Task: estimate the r²SCAN+rVV10 result for Br10 Ce6 Ni1 (space group P-1, #2).
Answer: E_f -1.8 eV per atom

Q: What does r²SCAN+rVV10 give for LiCaI3 (space group P21/m)?
A: The E_f is -1.6 eV per atom.

Q: What does r2SCAN give for Al2 Au5 Sn2 (space group P-1, #2)?
A: The E_f is -0.2 eV per atom.

Task: estimate the r2SCAN result for Al5 Au1 Ir1 La1 (space group Imm2, #44).
Answer: E_f -0.7 eV per atom